First-principles data

formula, space group, case, theory, remark, result
gas-phase dissociation HfCl2(NEtMe) → HfCl2 + NEtMe, -, -, CCSD(T)//ωB97X-D3(BJ), not checked against measurements; spin-contaminated, bond dissociation energy at 0 K 4.08 eV
interstitial H near the interface of pseudomorphic Ge on Si(001), -, "7.3 Å into the Ge from interface 1, bonded to 2 Ge at charge +1, bonded to 1 Ge at charge -1", HISS, one site in one model; the same calculation in HSE06 missed its lab check, transition level above valence band of Ge (+1/-1) 0.22 eV
gas-phase dissociative ionization e⁻ + Pt(CO)2(NCMe) → Pt(CO)(NCMe)⁺ + CO + 2 e⁻, -, NCMe: acetonitrile, r2SCAN-D4//ωB97X-D3(BJ), not checked against measurements, thermochemical threshold energy at 0 K 9.05 eV
hexagonal La2O3, P-3m1, "Hf on La's site next to a vacancy of La, charge -3, spin 1/2, about C1 symmetry, nucleus: O with 4 La at 2.32 to 2.45 Å, 4.65 Å from the atom with the most spin", HSE, not fully relaxed; probably depends on the cell's size, isotropic ¹⁷O hyperfine coupling a -2.29 MHz; axial ¹⁷O hyperfine coupling b (A∥ = a + 2b) -4.07 MHz; quadrupole coupling eQVzz/h of ¹⁷O 1.01 MHz; field-gradient asymmetry η 0.74; net spin on the atom (in its Voronoi cell) 0.078 electrons; net p spin on the atom (in its PAW sphere) 0.016 electrons
interstitial hydrogen near the interface of an Al2O3 layer on As-terminated GaAs(001), -, "2.4 Å into the GaAs from interface 2, the lower As-terminated (001) face of GaAs against Al2O3, bonded to 1 As at charge +1, bonded to 1 Ga at charge -1", HSE, one site in one model; its depth differs with its charge, "net spin moment (charge state +1) 0.00 μB; length of the H atom's shortest bond, to As (charge state +1) 1.517 Å; intrinsic atomic orbital (IAO) charge of the H atom (charge state +1) 0.03 e"
"Ga-substituted AlN (P63mc, Al-site dopant fraction 2.78%, dopant concentration 1.3×10²¹ cm⁻³)", -, "periodically doped with neutral impurities, r2SCAN cell parameters from before doping, excluding SOC", TASK on r2SCAN geometries, the same calculation in HSE06 missed its lab check, computed change in the band gap on doping (between the host-like band edges) -0.106 eV
4H-silicon carbide, -, "complex of a vanadium-for-Si substitution and a C vacancy, 4H polytype, charge 0, spin 1/2, on the hexagonal site of C and the hexagonal site of Si, about Cs symmetry, nucleus: Si with 3 C at 1.88 to 1.93 Å, 2.72 Å from the atom with the most spin", r2SCAN on HSE06 geometries, -, net spin on the atom (in its Voronoi cell) -0.135 electrons
monoclinic hafnia, -, "complex of a Ta-for-Hf substitution and interstitial H, charge -1, spin 1/2, about C1 symmetry, nucleus: Ta with 1 H at 1.79 Å and 7 O at 2.07 to 2.31 Å, part of the defect and with the most spin", r2SCAN on HSE06 geometries, "transition-metal guests' couplings missed their lab check; the orbital term is left out, and may be large; the isotropic part lacks core polarization; in a test radical the isotropic part was over 25% off the all-electron value", axial ¹⁸¹Ta hyperfine coupling b (A∥ = a + 2b) -57.7 MHz
NiGe, Pnma, "MnP-type structure, axes b < a < c, in tension along [100], other stresses relaxed", r²SCAN, -, "transverse strain (perpendicular to the load and to [010], at 1% tensile strain) -0.2 %; transverse strain (perpendicular to the load and to [010], at 2.5% tensile strain) -0.1 %; transverse strain (perpendicular to the load and to [010], at 5% tensile strain) -0.2 %; transverse strain (perpendicular to the load and to [010], at 7.5% tensile strain) -0.1 %; transverse strain (perpendicular to the load and to [010], at 10% tensile strain) 0.0 %; transverse strain (perpendicular to the load and to [010], at 12.5% tensile strain) 0.1 %"
F/a-SiO2 at 4.1 F atoms nm⁻², -, "N atom (bonded to 3 H, and to Si of the surface; donating an H bond to F) of intact adsorbed NH3, 0.69 nm⁻² coverage", r2SCAN ΔSCF on r2SCAN+rVV10 geometries, "its lab check passed, but had no case like this; one small patch, and a learned potential made the glass; the surface is metastable, as it has a lower form", "core-level N 1s binding energy (from the vacuum level of the adsorbate-free surface, calibrated to one measured line) 407.39 eV"
monoclinic zirconium dioxide, -, "complex of a Ga-for-Zr substitution and a Ta-for-Zr substitution, charge +1, spin 1/2, about C1 symmetry, nucleus: Zr with 7 O at 2.04 to 2.30 Å, 2.3 Å from the atom with the most spin", DD-PBE0 on HSE06 geometries, "a lower, rearranged state exists", quadrupole coupling eQVzz/h of ⁹¹Zr -29.8 MHz; net spin on the atom (in its Voronoi cell) -0.011 electrons
the reaction CH3CHCH2* → CH2CHCH2* + H* on Al/Co-terminated CoAl(110) precovered with 6.6 AlCl per nm², -, 0.91 nm² cell, rev-vdW-DF2, "the layer rearranges into a higher form than its reference, and a lower one may exist", C-H distance in the transition state (breaking bond) 1.49 Å; magnitude of the transition state's imaginary frequency (rigid slab) 837 cm-1; net Bader charge on the adsorbate in the transition state -0.69 e; zero-point correction to the forward barrier -0.09 eV
single adatom of W on the Ir(111) substrate capped with one pseudomorphic Cu layer, -, -, r2SCAN+rVV10, "this method missed its lab check on metal adatoms; the added element's arrangement is assumed; one such structure, met by chance", "adsorption energy from the free atom, once it has entered or rearranged the surface -6.946 eV"
intermediate in the aqueous oxidation of the Si-Si bond of SiF3-SiH2CH3 (a cluster model of carbon-doped silicon) by peracetic acid, -, "3 further explicit waters, etchant at 1 mol/L, multistep oxidation; at this point: adduct", ωB97M-V/SMD//B3LYP-D4, -, Si-Si Wiberg bond order (bond to the leaving group) 0.86; intrinsic atomic orbital charge on the central Si 1.63 e; intrinsic atomic orbital charge on the leaving Si 0.53 e; Si-O Wiberg bond order (new bond) 0.49
B substituting for Si at the coincidence interface of tetragonal MoSi2(110) with O-terminated α-quartz SiO2(0001), -, "one solute atom per 1.59 nm², matched at 9:7 surface cells, rotated by 19°, SiO2 strained by 4.4% and 4%", RPBE, "the same calculation in r2SCAN missed its lab check; an idealized interface, with no sites tried inside the SiO2; the partner has distorted; the fracture surfaces are metastable; a lower, rearranged form isn't counted; the conductor would break within itself first; the bare oxygen-rich face may have a lower form", Rice-Wang change in the work of separation per solute atom (negative if embrittling) (solute on the MoSi2 fracture surface) 0.54 eV
(100)-oriented iridium dioxide surface, "P42/mnm, no. 136", "structure type: rutile, slab thickness: 18.0 Å, surface cell: 1×1 (relaxed), atomic plane spacing at cut: 0.53 Å, termination: O (both sides), atom: outermost O", r²SCAN, r2SCAN probably overstates the clean faces' magnetism, outward displacement from the bulk site 0.07 Å; lateral displacement from the bulk site 0.14 Å; Bader charge -0.79 e; shortest O-Ir distance 1.949 Å; atomic magnetic moment 0.24 μB
"GaN(0001), with three F for every four top Ga atoms", -, "recoil ejection of N from the surface, kick along the outward normal to the N atom, which has 4 N-Ga bonds to the surface and lies 2.34 Å below the highest atom, 1.05 nm² cell at 0 K, one trajectory after a recoil of 11.44 eV", r2SCAN molecular dynamics, -, rise of the N (at 4.37 fs) 0.54 Å; rise of the N (at 9.12 fs) 1.07 Å; rise of the N (at 13.68 fs) 1.51 Å; rise of the N (at 20.43 fs) 2.04 Å; rise of the N (at 29.15 fs) 2.56 Å; rise of the N (at 40.68 fs) 3.04 Å
reaction 2 MoOCl4(g) + 3 H2(g) → Mo(s) + MoO2Cl2(g) + 6 HCl(g), -, -, optB88-vdW//rev-vdW-DF2, "this method missed its lab check, putting depositions too far uphill", electronic reaction energy 1.47 eV; reaction free energy with each gas at 1 bar (200 °C) -0.04 eV; reaction free energy with each gas at 1 bar (300 °C) -0.36 eV; reaction free energy with each gas at 1 bar (400 °C) -0.66 eV
a free-standing (101) film of 6 cation layers cut from tetragonal (P42/nmc) Hf0.5Zr0.5O2, -, "indexed on a 3.6 × 3.6 × 5.2 Å cell, Hf and Zr in alternate planes, bare, doped with 2 N for O and 1 O vacancy per 45 Å² cell, dopants in the middle layers", r2SCAN+rVV10, not checked against measurements; the doped film is only metastable, "mean change on doping in the bond vectors of cation layer 1 (counted from the surface, mean of both faces) 0.19 Å; mean change on doping in the bond vectors of cation layer 2 (counted from the surface, mean of both faces) 0.27 Å; mean change on doping in the bond vectors of cation layer 3 (counted from the surface, mean of both faces) 0.17 Å"
gas-phase abstraction from Ga(CH3)3 by atomic fluorine to form Ga(CH2)(CH3)2 and HF, -, -, transition-state theory with Eckart tunneling on CCSD(T)//ωB97X-D3(BJ), "this method's rates of abstraction were about tenfold off measurements; in ωB97M-V at 300 °C it's limited by collisions, so only an upper bound; overstated, as the saddle lies below the reactants; the pair may be trapped as a complex; its basis overbinds saddles with such heavy atoms, so the barrier is probably too low", "log10 of the rate constant in cm³ molecule⁻¹ s⁻¹ (100 °C, high-pressure limit) -9.3; log10 of the rate constant in cm³ molecule⁻¹ s⁻¹ (200 °C, high-pressure limit) -9.2; log10 of the rate constant in cm³ molecule⁻¹ s⁻¹ (300 °C, high-pressure limit) -9.2; log10 of the rate constant in cm³ molecule⁻¹ s⁻¹ (400 °C, high-pressure limit) -9.1"
cobalt disilicide, "Fm-3m, no. 225", "one excess Pd atom, in a Co site, the original Co pushed off it", LAK + defect scattering theory, "not checked against measurements; less reliable, as a host atom has left its site", residual resistivity in the dilute limit 11.8 μΩ cm per at.%
amorphous Ga-Zn-O with Ga:Zn = 2:1, -, "Zn atom (bonded to 5 O at 1.93 to 2.37 Å), quenched sample no. 8, free of defects", r²SCAN, such values missed their lab check; a learned potential made the glass, quadrupole coupling C_Q of ⁶⁷Zn 31.6 MHz; field-gradient asymmetry η 0.27
a-InGaZnO4 at a low density of 5.53 g/cm³, -, "Ga atom (neighbours O at 1.83, 1.84 and 1.86 Å; H at 1.66 Å; nearest metal In at 3.02 Å; 1.66 Å from the defect) at an O vacancy holding one H (charge 0; as H on metal; the missing O was bonded to 2 In, 1 Ga and 1 Zn; nearest metals Ga at 1.8 Å, In at 2.0 Å, In at 2.5 Å, Zn at 2.6 Å and In at 3.2 Å)", LAK on r2SCAN geometries, not checked against measurements; a learned potential made the glass; the isotropic part lacks core polarization; this form is never the stable one in HSE06, isotropic ⁶⁹Ga hyperfine coupling 189 MHz; principal ⁶⁹Ga hyperfine value (smallest in size) 175 MHz; principal ⁶⁹Ga hyperfine value (middle in size) 176 MHz; principal ⁶⁹Ga hyperfine value (largest in size) 216 MHz
Ni_i in amorphous GeO2, -, "q = +2 e, averaged over the simulation cells", r²SCAN, a learned potential made the glass, Bader charge of Ni (at the transition state of migration) 1.31 e; net spin moment (at the transition state of migration) 2 μB; distance from Ni to its nearest atom (at the transition state of migration) 1.93 Å; strain energy of the glass (at the transition state of migration) 2.77 eV